Task: estimate the r²SCAN result for the VCo2NiSi5 (11-20) surface [P3m1, No. 156] (d_slab = 5.6 Å) (remark: doubtful: the cells may differ in a second way, such as a distortion that only some of them made, so their differences needn't come from the stated change).
Answer: WF 4.8 eV

Task: estimate the LDA result for Cu2Te [C2/m, No. 12].
Answer: DOS near EF (about ±0.4 eV) 0.239 states/eV per atom

Q: What does BEEF-vdW give for As at the Se position (site 4 of 4) in AlSe [P6_3mc, No. 186] (site fraction 1/24)?
A: The total magnetization of the cell is 0.975 μ_B and the highest spin magnetic moment among all atomic sites is 0.176 μ_B.

Task: estimate the PBEsol result for a neutral Te monovacancy (site 2 of 2) in In4BiTe3 [I4/mmm, No. 139] (32-site supercell, all Δμ = 0 relative to the elemental phases).
Answer: ΔEf 1.6 eV

Task: estimate the LDA result for the Ti4InGeN2 (11-20) surface [P-6m2, No. 187] (d_slab = 7.6 Å).
Answer: WF 3.7 eV

Q: What does HSE12s give for a neutral Y monovacancy (next to 2 P and 3 S) in Y8P3S4 [C2/m, No. 12] (simulation box of 30 atoms)?
A: The DOS near EF (about ±0.4 eV) is 0.300 states/eV per atom.

Q: What does r2SCAN+D3(BJ) give for the (100) surface of CuNb2O6 [P-1] (14.6 Å film) (remark: not the ground state)?
A: The VBM depth below vacuum is 6.3 eV.

Task: estimate the LDA result for the MgScCu2 (10-10) surface [P6_3/mmc, No. 194] (d_slab = 11.4 Å) (remark: doubtful: it includes the strain energy of another functional's geometry).
Answer: surface formation energy 1.8 J/m²

Q: What does mTASK give for the (001) surface of Pd2Al [Pnma] (7.8 Å film)?
A: The DOS near EF (about ±0.2 eV) is 0.310 states/eV per atom.

Task: estimate the DSH result for AgMnInTe3 [P1, No. 1].
Answer: calculated largest eigenvalue gap in the neighborhood of the Fermi level 1.382 eV, calculated energy gap between occupied and unoccupied states 1.382 eV and highest spin magnetic moment among all atomic sites 4.718 μ_B

Task: estimate the LDA result for KBaSb [F-43m, No. 216] (remark: doubtful).
Answer: hole conductivity effective mass (directional harmonic mean) 1.047 m₀

Task: estimate the r²SCAN result for a neutral O monovacancy in a sheet of SrO4Cl2 (simulation box of 28 atoms).
Answer: thickness excluding van der Waals radii 4.425 Å, mean radial displacement of the defect's first coordination shell (positive outward) -0.636 Å and displacement d_max of the most displaced host atom 0.652 Å